DFT results

Within r2SCAN, CaCrTeO$_6$ (P-31c, no. 163) is found to have a distance to the convex hull of 17 meV/atom, a cohesive energy E$_c$ of 4.81 eV/atom, a crystallographic density D$_x$ of 4.65 g/cm^3 and an energy of formation including the spin-orbit interaction of -2.039 eV/atom. Within r2SCAN, BaTe3 (P-421m) is found to have a hole polaron binding energy (Fröhlich model) of 19 meV and a Fröhlich binding energy for electrons of 14 meV. CsAgCl3 (I4/mmm) was studied in HSE06 + SOC, where its S (undoped, τ ∝ 1/DOS, 300 K) equals 17 uV/K, its S (undoped, τ ∝ 1/DOS, 600 K) equals 31 uV/K and its S (undoped, τ ∝ 1/DOS, 900 K) equals 37 uV/K. Ti$_3$TaC$_4$ (Pm-3m, no. 221) was studied in r2SCAN, where its density of states at the Fermi level with spin-orbit coupling equals 0.21 per eV per atom and its cohesive energy with SOC equals 7.45 eV/atom.